compound & space group & case & observed & functional & result \\
\hline
Ti₂GeSi₃ & P2/c & biaxially strained by +1% in the (001) plane & - & DFT (PBEsol) & unit-cell parameter a 4.862 angstrom; unit-cell parameter b 8.360 angstrom; lattice parameter c 4.917 angstrom; calculated density 4.832 g/cm^3; mean nearest-neighbour (NN) spacing 2.547 angstrom; smallest first-neighbour distance of titanium 2.554 angstrom \\
Tb₂CrGa₆Ge₂ & P4/mmm & - & - & DFT (PBE) & unit-cell parameter a 4.263 angstrom; lattice parameter c 11.59 angstrom \\
rhombohedral InSe & - & - & a = 4 Å (rhombohedral, X-ray diffraction), density = 5.59 g/cm³ (rhombohedral) & PBE+D3(BJ) & unit-cell parameter a 4.038 angstrom; lattice parameter c 24.92 angstrom; calculated density 5.486 g/cm^3; mean nearest-neighbour (NN) spacing 2.662 angstrom; smallest first-neighbour distance of indium 2.662 angstrom; maximum first-shell bond length around indium 2.794 angstrom \\
NbRuB & P6̄2m & uniaxially strained by +3% along [112̄0] & - & DFT (PBE) & unit-cell parameter a 6.339 angstrom; lattice parameter c 3.178 angstrom; calculated density 9.082 g/cm^3; mean nearest-neighbour (NN) spacing 2.357 angstrom; smallest first-neighbour distance of ruthenium 2.217 angstrom; maximum first-shell bond length around ruthenium 2.818 angstrom \\